DFT results

When Sc4Rh7Sn6 [#229] is calculated with r2SCAN meta-GGA, the Rh–Sn nearest-neighbor distance is 2.66 Å and the Sc–Rh nearest-neighbor distance is 3.01 Å.